DFT results

When the peroxide state of self-trapped holes (charge +2) in amorphous In-Zn oxide with cation ratio In:Zn = 1:2 (on atoms within a few Å of an O site at the top of the valence band, originally bonded to Zn at 1.89 Å, Zn at 2.00 Å, In at 2.17 Å, In at 2.51 Å) is calculated with DFT-HSE06 (remark: a learned potential made the glass; not checked against measurements, and a related check on crystals missed; one site in one model; includes a lasting rearrangement of the glass), the (+2/0) CTL below the CBM is 1.40 eV and the (+2/0) CTL above the VBM is 0.61 eV.

When c-C(CHCH₃)CHCHCHCH on NiAl(110) with mixed Al/Ni termination is calculated with detailed balance with unit sticking on optB88-vdW//rev-vdW-DF2 (remark: the same calculation in rev-vdW-DF2 missed its lab check on binding energies), the base-10 logarithm of the desorption rate constant in s⁻¹ at 200 °C is 5.5, the base-10 logarithm of the desorption rate constant in s⁻¹ at 300 °C is 7.8 and the base-10 logarithm of the desorption rate constant in s⁻¹ at 400 °C is 9.3.

We ran HSE06 on r2SCAN geometries on an H atom (neighbours In at 1.85 Å (which has 5 O), In at 2.28 Å (4 O); nearest O at 2.57 and 2.78 Å) at interstitial H (charge -1; as H on metal; nearest metals In at 1.9 Å, In at 2.3 Å, In at 2.9 Å, Ga at 3.1 Å and Ga at 3.4 Å) in amorphous indium gallium zinc oxide with an atomic ratio of In:Ga:Zn = 10:1:1 (remark: such values missed their lab check, which had only other elements; a learned potential made the glass; usually not the lowest form at this charge) and found that its ²H NMR quadrupolar coupling parameter C_Q is 0.036 MHz and its η_Q is 0.47.

We ran PBE0-D3(BJ)//ωB97X-D3(BJ) on HfCl⁺ formation from gas-phase HfFCl (e⁻ + HfFCl → HfCl⁺ + F + 2e⁻) (remark: not checked against measurements) and found that its minimum energy thermochemically required for the reaction at 0 K is 13.67 eV.

We ran r2SCAN+rVV10 on the reaction Zr* + 4 F* + 4 Hhfac(g) → Zr vacancy + Zr(hfac)4(g) + 4 HF(g) at a top Zr atom (originally bonded to 6 F) on β-ZrF₄ (100) surface (1.54 nm² cell) (remark: this method missed its lab check on which materials etch) and found that its energy change of the overall reaction per etched atom is 2.84 eV.

We ran r2SCAN on r2SCAN+rVV10 geometries on a surface Ga atom (bonded to 4 O, and to O of the adsorbate; 2.6 Å below the adsorbate-free surface's top heavy atom) beside intact adsorbed H2O on a-InGaZnO₄ functionalized with OH at 6.9 groups/nm² (coverage 0.86 per nm²) (remark: one small patch, and a learned potential made the glass; the surface is metastable, as it has a lower form) and found that its Bader charge on Ga in the ground state is 1.95 e and its Bader charge on Ga in the core-hole state, including the charge of the hole is 2.34 e.

We ran DD-RSH-CAM on interstitial zinc in alpha-gallia (R3̄c) (remark: a further charge may be stable; a lower state may be missing; this method missed its lab check) and found that its most positive thermodynamically stable charge state is 2 e and its lowest stable charge state is 0.00 e.

When wurtzite GaN with In on 33.3% of the cation sites ((0001) film at -3% biaxial strain, one quasi-random Ga32In16N48 cell) is calculated with r2SCAN+rVV10, the mass density is 6.805 g/cm^3, the effective polar phonon frequency perpendicular to c is 550 cm-1 and the effective polar-mode frequency along the c-axis is 530 cm-1.

We ran HSE06 ΔSCF on r2SCAN+rVV10 geometries on an Al atom (in C2H6Al; bonded to 2 C, and to Ge of the surface) of reacted AlMe3 (split into C2H6Al (on Ge) and CH3 (on Ge)) on bare Ge(100), with buckled dimers (p(2×2)) (coverage 0.78 per nm²) (remark: not checked against measurements; other products may be lower) and found that its Al 2p3/2 binding energy shift relative to Al bonded to 3 C in gas-phase trimethylaluminum is -1.40 eV.

We ran ωB97M-V//ωB97X-D3(BJ) on gas-phase cleavage of the parent ion TiBr₄⁺ into the fragment ion TiBr₃⁺ and atomic Br (remark: not checked against measurements) and found that its ΔE_diss(0 K) is 1.46 eV.

When the fcc Cu(001) / Al-terminated CsCl-type NiAl(001) junction (listed from the bottom up, matched at 5:4 surface cells, strained by up to 0.7%, each crystal's close-packed rows turned from the last one's by 27°) is calculated with DFT-PBEsol (remark: the same calculation in r2SCAN missed its lab check; an idealized interface), the W_ad of the Cu/NiAl interface with Cu below is 3.03 J/m^2.

When polar orthorhombic Hf₀.₅Zr₀.₅O₂ whose cation sites are 12.5% Gd and 6.25% Ce, with 3.12% of the O sites vacant to compensate (stress-free, one quasi-random Hf13Zr13Gd4Ce2O62 cell, uniform polarization reversal with oxygen crossing the cation planes, through Pbcm) is calculated with HSE06 on r2SCAN+rVV10 geometries (remark: not checked against measurements; the polar phase is strongly distorted; a more distorted form of the stress-free polar phase is lower), the ferroelectric switching barrier is 154.8 meV per formula unit.